Simulation summary

MgCo4Ga3 (R-3m) by PET-OMat-S (machine-learned potential) (remark: without LO-TO splitting) => highest-frequency Γ mode without LO–TO splitting 347 1/cm
BaPbI (R3̄m, No. 166) by SevenNet-0+D3(BJ) (machine-learned potential) (remark: without LO-TO splitting) => highest-frequency Γ mode without LO–TO splitting 116 1/cm
Ga₂B₄N₃P₃ (P3m1, No. 156) by PET-MAD-S 1.6 (machine-learned potential) (remark: without LO-TO splitting) => highest-frequency Γ mode without LO–TO splitting 1201 1/cm
BaSrMnVO₆ (F4̄3m, No. 216) by PET-OMat-S (machine-learned potential) (remark: without LO-TO splitting) => highest-frequency Γ mode without LO–TO splitting 659 1/cm